{"compound": "B4 zinc oxide", "system": "Pd incorporated on the Zn sublattice (Pd_Zn), charge +1, spin 3/2, about C3v symmetry, nucleus: Zn with 4 O at 1.96 to 2.01 Å, 3.29 Å from the atom with the most spin, mean of 3 alike", "method": "DD-PBE0 on HSE06 geometries", "remark": "the isotropic part lacks core polarization", "isotropic ⁶⁷Zn hyperfine coupling a [MHz]": -1.58, "axial ⁶⁷Zn hyperfine coupling b (A∥ = a + 2b) [MHz]": -0.25}